DFT results

[ωB97X-D3(BJ)] gaseous SiF2(OH)2⁺, doublet, cation of: difluorodihydroxysilane: silicon–fluorine distance (centre to ligand) = 1.541 angstrom, silicon–oxygen distance (centre to ligand) = 1.665 angstrom, θ_F-Si-F = 116 deg, smallest angle between Si–F and Si–O bonds at the same Si atom = 111 deg, largest angle subtended at Si by F and O = 115 deg, θ_O-Si-O = 85 deg
[rev-vdW-DF2] monolayer SnS2 on a polar monolayer of CuInP2Se6, √3×√3 on 1×1 cells, rotated by 30°, the polar layer strained to fit, the polar layer's dipole away from SnS2, which lies on its side without the Cu (remark: not checked against measurements): valence band discontinuity (Ev of SnS₂ minus Ev of the polar layer) = -0.958 eV, valence band edge Ev of SnS₂ referenced to the vacuum level beneath the polar layer = -6.432 eV, conduction band discontinuity, Ec(SnS₂) − Ec(polar layer) = -0.269 eV, EC of SnS₂ relative to E_vac on the polar-layer side of the stack = -4.883 eV
[HSE06] beta-Si₃N₄, hafnium incorporated on the silicon sublattice, spin magnetic moments of 0 and 1 μB in charge states 0 and -1, respectively (remark: such barriers missed their lab check, and real ones can be far lower): classical thermal barrier for electron capture from the 1D configuration-coordinate model, starting charge state 0 = 0.02 eV, Eb (Marcus), electron capture, q = 0 = 0.00 eV
[r2SCAN] low-density amorphous structure of InGaZnO₄ at 5.24 grams per cubic centimetre, 24 Ga atoms, melt-quench model no. 3, without defects (remark: such values missed their lab check; a learned potential made the glass): mean absolute C_Q(⁷¹Ga) (all sites) = 16.7 MHz, mean absolute ⁷¹Ga quadrupolar coupling constant C_Q over the 21 sites coordinated by 4 O atoms = 17.0 MHz, mean absolute ⁷¹Ga quadrupolar coupling constant C_Q over the 3 sites coordinated by 5 O atoms = 14.7 MHz
[PBEsol] Os vacancy on the Os/Si-terminated (110) surface of CsCl-type OsSi, ideal truncation of the bulk crystal (remark: not checked against measurements; this ideal face wouldn't be stable in equilibrium): effective formation energy at 300 °C relative to the stoichiometric bulk crystal = 0.29 eV
[RPBE-D3//r²SCAN+rVV10] AlMe2Cl adsorbed on fluorinated α-Al2O3(0001), with 5.1 terminal F and 5.1 bridging F per nm², non-dissociative adsorption, θ = 0.73 nm⁻² (remark: not checked against measurements; counts from the monomer, though the vapour can be largely dimers): adsorption energy, negative when adsorption is favourable = -1.40 eV
[PBEsol ΔSCF on r²SCAN+rVV10 geometries] Si0.5Ge0.5(100)-(2×1), with one H on each dimer atom, C atom (in C5H3F6O2; bonded to 2 C and O) of reacted hexafluoroacetylacetone (enol) (turned into C5H3F6O2 (with H from the slab, on Si)), coverage 0.82 per nm² (remark: its lab check passed, but had no case like this; one random arrangement of the alloy; other products may be lower): BE(C 1s) relative to E_vac of the surface prior to adsorption (single-line experimental calibration) = 291.56 eV
[scalar-relativistic MP2] isolated neutral Ne–As atom pair, lowest-energy state found, with respect to the isolated atoms (remark: not checked against measurements): interaction energy ΔE_int at 1.6 Å = 5.267 eV, interaction energy ΔE_int at 1.8 Å = 3.426 eV, interaction energy ΔE_int at 2 Å = 1.915 eV, interaction energy ΔE_int at 2.2 Å = 1.034 eV, interaction energy ΔE_int at 2.4 Å = 0.547 eV, interaction energy ΔE_int at 2.6 Å = 0.282 eV
[r²SCAN+rVV10] wurtzite ZnO, 180° domain wall, (101̄0) wall plane, IDB* (zigzag) inversion domain wall, biaxial strain +4% normal to the polar axis (remark: not checked against measurements; small changes of the gap are unreliable): calculated energy band gap (of a single domain, on the supercell's k-mesh) = 1.2 eV, calculated energy band gap (with the walls, on the supercell's k-mesh) = 1.2 eV, VBM shift relative to a single domain = 0.02 eV, conduction band offset relative to a single domain = 0.01 eV
[scalar-relativistic PBE0] neutral As atom interacting with a second neutral As atom in vacuum, lowest-energy state found, with respect to the isolated atoms (remark: not checked against measurements): interaction energy ΔE_int at 0.6 Å = 973.2 eV, interaction energy ΔE_int at 0.7 Å = 555.4 eV, interaction energy ΔE_int at 0.8 Å = 314.7 eV, interaction energy ΔE_int at 0.9 Å = 187.2 eV, interaction energy ΔE_int at 1 Å = 115.9 eV, interaction energy ΔE_int at 1.1 Å = 73.31 eV
[B2GP-PLYP-D3(BJ)//ωB97X-D3(BJ)] gas-phase dissociative electron attachment e⁻ + benzotriazole → C6H4N3 (SMILES c1ccc2c(c1)[N]N=N2) + H⁻ (remark: not checked against measurements; spin-contaminated): 0 K thermochemical limit for the reaction = 4.09 eV
[r2SCAN] amorphous mixed oxide of indium, gallium and zinc in the atomic proportions 2:1:2, O atom (bonded to 1 In, 1 Ga and 1 Zn; to 1 In, 1 Ga and 2 Zn without the defect; 2.84 Å from the defect) at an O vacancy (charge +2; the missing O was bonded to 1 In, 1 Ga and 1 Zn; nearest metals Zn at 2.3 Å, Ga at 2.7 Å, In at 3.0 Å, In at 3.1 Å and Ga at 3.4 Å) (remark: such values missed their lab check; a learned potential made the glass): electric quadrupole coupling constant C_Q of the O-17 nucleus = -4.85 MHz, quadrupole asymmetry parameter η = 0.84
[r²SCAN-D4//ωB97X-D3(BJ)] gas-phase dissociative ionization e⁻ + ZnMe(iPr) → ZnMe⁺ + iPr + 2 e⁻ (remark: not checked against measurements): 0 K thermochemical limit for the reaction = 9.85 eV
[HISS] Ge DB with Ge_2O backbonding near the SiO₂/Ge(001) interface, 0.6 Å into the Ge from interface 1, total charge 0, reaction: Ge• + H2 → Ge-H + H (remark: one path at one site in one model; the released atom ends up bonded, not free; not checked against measurements): energy of the initial state with respect to the neutral dangling bond plus free H₂ = 0.12 eV, transition-state energy relative to the isolated neutral dangling bond and gas-phase H₂ = 1.15 eV, reaction energy from isolated reactants to isolated products = 1.28 eV
[r²SCAN+rVV10//rev-vdW-DF2] surface reaction CH₃O* → CH₃* + O* on the Al-terminated γ-TiAl(110) surface (remark: not checked against measurements; the slab's lower magnetic state isn't used): surface reaction energy ΔE, each adsorbate in its own cell = -1.27 eV
[r²SCAN+rVV10//rev-vdW-DF2] the reaction SiCl* → Cl* + Si* on Si-terminated TaSi2(10-12) (remark: not checked against measurements): surface reaction energy ΔE, each adsorbate in its own cell = -0.12 eV